{"formula": "low-cristobalite SiO2(101) (single-silanol coverage: 4.9 nm⁻²)", "case": "band of the antisymmetric deformation of CH3 bonded to N (8 modes per cell) at the reacting site before the step O-Hf(C5H5)(NMe2)2* → O-HfH(C5H5)(NMe2)* + MeN=CH2 (earlier: HfCp(NMe2)3 binds at O-H and loses NMe2 as HNMe2), 1.6 nm² cell", "xc": "rev-vdW-DF2", "remark": "such values missed their lab check in r2SCAN+rVV10", "mean harmonic wavenumber weighted by IR intensity [1/cm]": 1438}
{"formula": "Si(110) slab with H atoms on the remaining surface sites", "case": "band of the antisymmetric stretch of H bonded to two Si (one mode per cell) at the reacting site after the step SiH3* → SiH* + H2(g) (at two bonded surface atoms (Ge-SiH3 and Ge-H)), 1.3 nm² cell", "xc": "rev-vdW-DF2", "remark": "the product may have lower forms", "harmonic vibrational wavenumber ν̃ [1/cm]": 1562}
{"formula": "β-Si3N4(0001) with 6.0 Si-H and 6.0 NH per nm²", "case": "band of the bend of SiH bonded to three N (the lower in wavenumber of 2 such; 15 modes per cell), 1.5 nm² cell", "xc": "PBEsol", "remark": "such values missed their lab check in r2SCAN+rVV10", "mean harmonic wavenumber weighted by IR intensity [1/cm]": 809}